At the rVV10 level, tetragonal Ru$_{2}$Co$_{2}$Ni [I4mm] (remark: doubtful) shows a net spin moment of 0.3 μ_B/atom.

According to PBEsol+DMFT, tetragonal TaTcIrAl [P4$_{2}$/mmc] has a maximum long-time d-shell magnetic moment in the paramagnetic phase of 0.049 Bohr magnetons, a maximum equal-time d-shell moment of 1.579 Bohr magnetons and a quasi-particle mass in units of the bare band mass of 1.040.

According to DFT (PBEsol), orthorhombic InPSTe$_{2}$ [Imm2] (remark: doubtful) has a density of electronic states g(E) within roughly 0.2 eV on either side of the Fermi level of 0.424 states/eV per atom.

At the r2SCANh level, cubic Sc$_{4}$C$_{3}$ [I-43d] ((110) biaxial strain, ε$_{∥}$ = -2.4%, ε$_{⊥}$ = 0) shows a calculated band gap of 0.9 eV.

According to SCAN, monoclinic Ti$_{7}$Mn$_{2}$ [C2/m] (+1.6% biaxial strain parallel to (001)) has a calculated band gap of 0.0 eV.

At the DFT (LDA) level, rhombohedral CClN [R3m] shows an elastic stiffness coefficient c$_{13}$ of 1.93 GPa, an elastic stiffness coefficient c$_{33}$ of 107.1 GPa, an elastic stiffness coefficient c$_{44}$ of 3.10 GPa and a Poisson's ratio ν$_{H}$ in the Hill approximation of 0.297.

At the DFT (r2SCAN) level, hexagonal Sr$_{2}$Ag$_{2}$PSb [P-6m2] (at a pressure of 1.5 GPa) shows a volume change of -2.830 %.

According to DFT (PBEsol), orthorhombic Ga$_{2}$SbAs [Ima2] (remark: doubtful: a label or description may not fit the structure that was computed) has an E$_{f}$ of -0.1 eV per atom.

According to r2SCAN+rVV10, cubic YRhZn$_{4}$ [F-43m] has a mean atomic volume of 15 Å³ per atom.

At the RS-DDH level, monoclinic Ga$_{2}$Si$_{2}$O$_{7}$ [C2/m] (under uniaxial strain of -3.6% in the [001] direction, other dimensions fixed) shows a calculated E$_{g}$ (direct) of 7.041 eV.

According to r2SCAN+D3(BJ), HfTe2 [P63mc] (-1.6% biaxial strain in the (0001) plane) has a density of electronic states g(E) within roughly 0.2 eV on either side of the Fermi level of 0.234 states/eV per atom, an E$_{strain}$ of 5.050 meV per atom and an avg. in-plane stress (+ = tension) of -1.544 GPa.

According to PET-OMat-S (machine-learned potential), orthorhombic Sr$_{2}$Si$_{3}$ [Cmcm] (+1.2% biaxial strain parallel to (001)) has a mean atomic volume of 25 Å³ per atom.

At the hybrid DFT (HSE06) level, CrVO4-type InVO$_{4}$ (at a pressure of 5 GPa) shows a calculated E$_{g}$ (direct) of 4.850 eV.

According to SevenNet-l3i5 (machine-learned potential), tetragonal SrAg$_{6}$Sn$_{2}$ [P4/mmm] (remark: doubtful: it relaxed to a cell whose proportions differ from the given one's by over 8%) has a shear modulus (VRH average) of 14.06 GPa, a Young's modulus (Voigt–Reuss–Hill average) of 38.83 GPa, an elastic stiffness coefficient c$_{11}$ of 72.11 GPa, an elastic stiffness coefficient c$_{12}$ of 33.63 GPa, an elastic stiffness coefficient c$_{13}$ of 53.31 GPa and an elastic stiffness coefficient c$_{33}$ of 75.18 GPa.

At the optB88-vdW level, monoclinic Pb$_{2}$HgSnTeSe$_{3}$ [Pm] (at a pressure of 6 GPa) shows a density of electronic states g(E) within roughly 0.2 eV on either side of the Fermi level of 0.197 states/eV per atom.

At the DFT (PBEsol) level, monoclinic Fe$_{7}$Ni$_{3}$ [C2/m] (under uniaxial strain of +2% in the [001] direction, other dimensions fixed) shows an average nearest-neighbour interatomic distance of 2.458 Å, a shortest Ni–X distance (X in the first shell) of 2.458 Å and a longest center-to-vertex distance in the Ni coordination polyhedron of 2.561 Å.

At the hybrid DFT (HSE06) level, GaScB2N4 [I-4m2] shows a mean atomic volume of 10 Å³ per atom.

According to DFT (r2SCAN), tetragonal Nb$_{2}$MnFeIr$_{2}$Al$_{2}$ [P-4m2] has a lowest optical phonon frequency at Γ (imaginary shown as negative) of 119.1 1/cm.

At the hybrid DFT (HSE06) level, zinc blende ZnPo shows a calculated E$_{g}$ (direct) of 0.414 eV, a shear modulus (VRH average) of 19.28 GPa, a Young's modulus (Voigt–Reuss–Hill average) of 49.92 GPa, an elastic stiffness coefficient c$_{11}$ of 57.43 GPa, an elastic stiffness coefficient c$_{12}$ of 32.11 GPa and an elastic stiffness coefficient c$_{44}$ of 25.55 GPa.

According to DFT (LDA), monoclinic MgCuGaTe$_{3}$ [Cm] has a mean atomic volume of 28 Å³ per atom.

According to hybrid DFT (HSE06), hexagonal Y$_{3}$Co$_{2}$Sn$_{4}$ [P-6] has a density of electronic states g(E) within roughly 0.2 eV on either side of the Fermi level of 0.211 states/eV per atom.

According to vdW-DF3-opt2, tetragonal Ti$_{5}$Pd [P4/mmm] (uniaxial strain ∥ [001]: +0.8%) has a density of electronic states g(E) within roughly 0.2 eV on either side of the Fermi level of 1.285 states/eV per atom.

At the AK13 level, tetragonal K$_{2}$UO$_{4}$ [I4/mmm] (+3% biaxial strain parallel to (100)) shows a calculated band gap of 2.0 eV.

According to PBEsol+DMFT, K2NiF4-type La$_{2}$NiO$_{4}$ (under uniaxial strain of +4.5% in the [001] direction, other dimensions fixed) (remark: not the ground state) has a maximum long-time d-shell magnetic moment in the paramagnetic phase of 1.831 Bohr magnetons and a maximum equal-time d-shell moment of 1.883 Bohr magnetons.